Computed values

r2SCAN+rVV10 predicts that VOF3 (I-4) has an E$_{form}$ of -2.88 eV/atom.